Computed values

When gadolinium-doped AlN, hexagonal BN-like polymorph with planarity enforced, 16.7% cation-site doping (ε$_{xx}$ = ε$_{yy}$ = +3% referred to the wurtzite phase's (0001) plane, one SQS realization, Al$_{40}$Gd$_8$N$_{48}$) is calculated with r2SCAN+rVV10, the Q$_{Bader}$(Al), mean is 2.50 e, the Q$_{Bader}$(Gd), mean is 1.86 e and the Q$_{Bader}$(N), mean is -2.40 e.
When the reaction [C6H6N]* + Mo(C6H6)2 → [C6H6N]Mo(C6H6)* + C6H6 at a full inhibitor layer of aniline (bound by aniline + OH* → C6H6N* + H2O; 4.5 per nm²) on amorphous Al$_2$O$_3$ with 7.2 OH/nm² (cell footprint 1.11 nm², gas pressure set to 10 Pa) is calculated with transition-state theory on optB88-vdW//r2SCAN+rVV10 (remark: not checked against measurements; a higher saddle may lie on the way; from a constrained structure, not a true saddle; one patch of a glass that a learned potential made; the slab has a lower form; with estimated vibrations), the activation energy for reaction out of the adsorbed state from the Arrhenius equation at 250 °C is 5.38 eV, the decadic logarithm of the rate coefficient in s⁻¹ for reaction out of the adsorbed state at 250 °C is -38.4 and the log10 of the reverse rate constant in s⁻¹ at 250 °C is -15.7.